Computed values

According to vdW-DF2, ZrBr4 adsorbed on the clean Cu(111) surface (associative (non-dissociative) adsorption at 1.14 nm⁻²) has a closest bonding distance of adsorbate Zr to surface Cu of 2.70 Å.